Calculated properties

According to r²SCAN, an In atom (neighbours O at 2.05, 2.10, 2.21, 2.24, 2.25 and 2.50 Å; nearest metal Ga at 3.08 Å; 5.94 Å from the defect) at an O vacancy with one H 2.5 Å away (charge 0; as H on metal; the missing O was bonded to 1 In, 1 Ga and 1 Zn; the metals nearest to the vacant site are In at 2.0 Å, Zn at 2.2 Å, In at 2.6 Å, Ga at 3.1 Å and Zn at 3.1 Å) in amorphous InGaZnO4 of low density (5.24 g/cm³) (remark: a learned potential made the glass; this form is never the stable one in HSE06) has a spin-up minus spin-down s-electron count in the atomic PAW sphere of 0.001 electrons, a p-projected spin density integrated over the atomic PAW sphere of 0.000 electrons and a nd↑ − nd↓ in the atom's PAW sphere of 0.000 electrons.